Simulation summary

According to r2SCAN+U, Cu2MoO6 [P42/mnm] (element: O) has a surface V_O formation energy of 0.28 eV.